Compound, Case, Method, Remark, "log10 θ_eq of the intact molecule at 250 °C, neglecting reactions"
a-HfO2 with 6.7 F/nm², "HfCl4 adsorbed on a full inhibitor layer of aniline (bound by aniline → aniline*; 3.3 per nm²), less one molecule per cell,, surface cell area 1.19 nm², p = 10 Pa", transition-state theory on optB88-vdW//r²SCAN+rVV10, not checked against measurements; it binds more strongly between the inhibitors; one patch of a glass that a learned potential made; the slab has a lower form; with estimated vibrations, -2.3